Simulation summary

LuSc3Au4Sn4 [P-43m] by r²SCAN+rVV10 -> formation energy -0.87 eV/atom
NaNO2 (110) surface [Imm2], 8.9 Å film by DFT-r2SCAN -> ionization energy 6.00 eV
CaPd2Ge2 [I4/mmm] by DFT-PBEsol -> density of states within about 0.2 eV of the Fermi level 0.512 states/eV per atom
As2Se3 [P2_1/c] by PBE+D3(BJ) -> hole mass (harmonic mean over directions) 0.494 m_e
wurtzite GeC (10-10) surface, 16.9 Å film, hydrogen-capped by HSE06@PBE -> electron affinity 1.47 eV
ordered GeSb2Se1.5Te2.5 [Cm], free-standing 2D crystal, 2 layers by DFT (LDA) (remark: doubtful) -> electron affinity 5.83 eV
Li2Fe2CS [P4mm] by PBE+U (remark: doubtful) -> density of states within about 0.4 eV of the Fermi level 0.299 states/eV per atom
Hg2AsI [R3m] by DFT (LDA) -> density of states within about 0.2 eV of the Fermi level 0.100 states/eV per atom
BC2N [P2221], (110) surface, 12.8 Å film by DFT-PBEsol -> mean distance to the nearest neighbour 1.504 Å, distance between the film's outermost nuclei 11.46 Å, shortest distance between two atoms 1.395 Å
ZnIrHfCa [F-43m], Ir_Zn[0], 32-atom cell by DFT-PBEsol -> mean outward shift of the defect site's first shell of neighbours -0.039 Å, largest shift of a host atom 0.099 Å
ordered GeS0.5Se0.25Te0.25 (010) surface [Cm], 4.0 Å film by DFT-PBEsol -> ionization energy 4.93 eV
Pb3Sn2Si3 [P3m1], P_Si (site 1 of 3), 8.33% P by DFT (LDA) -> lattice constant a 4.375 Å, lattice constant c 14.41 Å, mean distance from the doped site to its 4 nearest neighbours 2.638 Å, change in volume per atom 0.371 %
WNbSe4 [C2/m], free-standing 2D crystal, 1 layer by PET-MAD-S 1.6 (machine-learned potential) (remark: doubtful: it includes the strain energy of another functional's geometry) -> formation energy -0.78 eV/atom
Mg4HfTiO8 [P2221], neutral Mg vacancy (site 2 of 3), 28-atom cell by mBJ -> net spin moment of the cell 2 μB, largest spin moment on one atom 0.759 μB
MgGeO3 (100) surface [C2/m], 10.7 Å film by SevenNet-l3i5+D3(BJ) (machine-learned potential) -> surface energy 1.02 J/m2
MgZn2S3 [Cc], (010) surface, 17.2 Å film by GLLB-SC -> calculated smallest direct gap 4.783 eV
PdSr2O3, (001)-oriented film, about 13 Å thick, with Ba for the outermost Sr by HSE06@PBE -> ionization energy 3.36 eV
Sc2CS [R3m], V_C[0], 28-atom cell by DFT-PBEsol -> net spin moment of the cell 2 μB, largest spin moment on one atom 0.290 μB
W2S5O [I4/mmm] by DFT (LDA) -> shear modulus (Hill average) 47.16 GPa, Young's modulus (Hill average) 126.4 GPa, highest zone-centre vibration of the computed cell 685.8 cm⁻¹, Poisson's ratio (Hill average) 0.340
SnO2 (100) surface [I4/m], 16.2 Å film by HSE06@PBE -> calculated smallest direct gap 2.362 eV; vs measured: bulk SnO2 (rutile, P42/mnm): band gap = 3.5 eV
ordered ZnSi0.25Ge0.75N2 [P1] by DFT-r2SCAN -> volume 11.7 Å³/atom
FeB-type ZrSi (100) surface, 6.9 Å film by DFT-PBEsol -> mean distance to the nearest neighbour 2.548 Å, distance between the film's outermost nuclei 5.364 Å, shortest distance between two atoms 2.425 Å
3R-MoS2, free-standing 2D crystal, 4 layers by non-SCC DFTB+LJ (tight binding) -> mean electron effective mass 0.60 m_e
InBNSb [R3m], O substituting for N, 1 in 7 by DFT-PBEsol -> density of states within about 0.4 eV of the Fermi level 0.161 states/eV per atom
ordered W0.75Mo0.25S2 [Pmm2], V_S[0] (site 4 of 4), 24-atom cell, from the pure elements by SevenNet-l3i5+D3(BJ) (machine-learned potential) -> formation energy 3.28 eV
Fe2Ni3 [C2/m] by DFT-PBE -> lattice constant a 8.311 Å, lattice constant b 2.513 Å, lattice constant c 6.195 Å, density 8.502 g/cm³, mean distance to the nearest neighbour 2.496 Å, β of the conventional cell 119.7 °
layered hexagonal AlN (0001) surface, 8.4 Å film by DFT-PBEsol -> ionization energy 5.46 eV; vs measured: AlN (P63mc): ionisation energy = 9.5 eV (air-exposed epitaxial film, unchanged after sputter and anneal, synchrotron ARUPS)
1T-SnSe2 [P-3m1], free-standing 2D crystal, 1 layer by PBE+D3(BJ) -> electron affinity 5.20 eV; vs measured: SnSe2 (P-3m1): electron affinity = 5.18 eV (n-type)
NiPdFeMn (110) surface [P4mm], 3.8 Å film by optB88-vdW -> work function 4.52 eV
ordered Mg0.5Cd0.5Te [R3m] by revPBE -> volume 36.4 Å³/atom
ordered Cd0.5Zn0.5Al0.5Ga1.5O4 [Cm] by DFT-PBE (remark: doubtful) -> hole mass (harmonic mean over directions) 1.643 m_e
Al4GeO8 [C2/m] by DFT-r2SCAN -> hole mass (harmonic mean over directions) 4.448 m_e